First-principles data

FrTlBr2 (R-3m) was studied in hybrid DFT (HSE06), where its computed min. direct gap equals 4.14 eV, its computed band gap in the presence of spin-orbit coupling equals 3.66 eV and its computed direct band gap with SOC equals 3.91 eV.
In7S10 (R32) was studied in r2SCAN+rVV10, where its electron density-of-states effective mass equals 0.30 m_e, its 300 K effective density of conduction-band states NC equals 4.1e+18 cm^-3, its spacing of the two lowest CBs equals 0.82 eV, its effective mass of holes equals 6.2 m_e, its hole DOS effective mass equals 7.4 m_e and its effective density of states at the valence band edge at 300 K equals 5.1e+20 cm^-3.
Within r2SCAN+rVV10 shifted to the HSE06 gap, Tl(NO3)3·3H2O (R-3) is found to have a direct optical absorption onset E_onset at 1 μm⁻¹ of 4.47 eV, a computed absorption threshold measured from the band-gap energy of 0.31 eV, a direct optical absorption onset E_onset at 10 μm⁻¹ of 5.70 eV, an α_dir(589 nm) of 0.00 per μm and a theoretical maximum power conversion efficiency of a 0.5 μm thick solar cell from direct absorption of 0.0 %.
AuSc3N2 (P63/mmc) was studied in DFT (r2SCAN), where its position of the reflectivity dip equals 440 nm and its reflectance at the dip equals 19 %.
Within DFT (r2SCAN), Ni9Ga2Al (P4/mmm) is found to have a computed bandgap of 0.0 eV.
Co6AlGe (P4/mmm) was studied in DFT (r2SCAN), where its D(EF) equals 0.66 per eV per atom.
La2YScO (P4/mmm) was studied in r2SCAN+rVV10, where its La-5d N(EF) per eV per La atom equals 0.72, its La-4f N(EF) per eV per La atom equals 0.093, its Y-4d N(EF) per eV per Y atom equals 0.84, its Sc-3d N(EF) per eV per Sc atom equals 0.62 and its O-2p N(EF) per eV per O atom equals 0.015.
NaAl2WO6 (C2/c) was studied in hybrid DFT (HSE06), where its computed bandgap equals 2.5 eV.
BiTa3O9 (P21/m) was studied in DFT (r2SCAN), where its ⟨q_Bader⟩(Bi) equals 2.08 e, its ⟨q_Bader⟩(Ta) equals 3.05 e and its ⟨q_Bader⟩(O) equals -1.25 e.
Rb2CoF4 (I4/mmm) was studied in r2SCAN+U, where its Co quadrupolar coupling constant CQ (absolute value) equals 94.8 MHz and its highest-frequency Co NQR line equals 20.0 MHz.
Within r2SCAN+rVV10, K2Hf(OH)6 (R-3) is found to have a potassium 3p occupation number per atom of 6.0, a VBM-referenced center of mass of the occupied K 3p partial DOS of -11.09 eV, a hafnium 5d occupation number per atom of 1.8, a VBM-referenced center of mass of the occupied Hf 5d partial DOS of -2.90 eV, an oxygen 2p occupation number per atom of 5.1 and a VBM-referenced center of mass of the occupied O 2p partial DOS of -1.81 eV.
AgIn8Bi2 (C2/m) was studied in DFT (r2SCAN), where its N(EF) including spin-orbit coupling equals 0.44 per eV per atom.